{"compound": "orthorhombic Er2Ga3Pt9(110) slab", "space_group": "Cmcm, No. 63", "method": "RPBE", "RPBE adsorption energy of O [eV]": 0.43, "RPBE E_ad(CO) [eV]": -1.27, "DFT-RPBE adsorption energy of atomic oxygen minus that of CO [eV]": 1.70}
{"compound": "trigonal Os3Ti2W", "space_group": "P-3m1, No. 164", "method": "DFT-r2SCAN", "bulk modulus B_0 [GPa]": 294}
{"compound": "monoclinic Ca2GeI2Sr", "space_group": "C2, No. 5", "method": "r²SCAN+rVV10", "bulk modulus B_0 [GPa]": 26}
{"compound": "hexagonal BeSe (beryllium selenide)", "space_group": "P6_3mc, No. 186", "method": "r²SCAN+rVV10", "V/N [Å³ per atom]": 17.1}